Simulation summary

[r²SCAN+rVV10] AgBe₇Cd₃₂Te₄₀ (space group I-4, No. 82): G = 14 GPa, Young's modulus = 38 GPa
[r²SCAN] TaFeB (space group P-62m): G = 186 GPa, Young's modulus = 452 GPa
[r²SCAN] Ti3CSb (space group Cmcm): G = 74 GPa, Young's modulus = 189 GPa
[r²SCAN] N₆UY₅ (space group C2/m, No. 12): G = 120 GPa, Young's modulus = 292 GPa
[r²SCAN] Cu₂GeS₂Se₂Zn (space group C2, No. 5): G = 33 GPa, Young's modulus = 87 GPa
[r²SCAN] AgHg₂InSe₄ (space group I-42m, No. 121): G = 14 GPa, Young's modulus = 37 GPa
[r²SCAN] Ag₃Hg₂In₃Te₈ (space group P-4, No. 81): G = 14 GPa, Young's modulus = 38 GPa
[r²SCAN] Fe2CoGa (space group F-43m): G = 58 GPa, Young's modulus = 157 GPa